DFT-PBEsol run on rhombohedral CaHfSb₂ (R3m, rhombohedral) finished: c13 = 49.64 GPa, c33 = 95.28 GPa, c44 = 39.74 GPa, VRH Poisson's ratio = 0.302, aggregate compressional wave velocity VP = 3.688 km/s, vt (polycrystal) = 1.964 km/s
DFT-PBEsol run on tetragonal Mn₄Pd₄Ge (I4/mmm, tetragonal) (remark: not the ground state) finished: c13 = 129.1 GPa, c33 = 189.3 GPa, c44 = 74.34 GPa, largest atomic spin magnetic moment = 3.616 Bohr magnetons, VRH Poisson's ratio = 0.349, aggregate compressional wave velocity VP = 4.711 km/s